AgV4S8 in C2/m / r²SCAN / formation energy: -0.97 eV/atom
ScPd3Zn2 in Cmmm / r²SCAN / formation energy: -0.72 eV/atom
SmFeSi in P4/nmm, No. 129 / r²SCAN / formation energy: -0.52 eV/atom
TiMnCu₄Ga₂ in P4/mmm, No. 123 / r²SCAN / formation energy: -0.19 eV/atom
Ba₂AmTaO₆ in C2/m, No. 12 / r²SCAN / formation energy: -3.26 eV/atom
Y₃RuSi₂ in Pnma, No. 62 / r²SCAN / formation energy: -0.75 eV/atom
ScAgZnAl in F-43m / r²SCAN / formation energy: -0.34 eV/atom
CsLiCd2Cl6 in C2/c / r2SCAN+rVV10 / formation energy: -1.67 eV/atom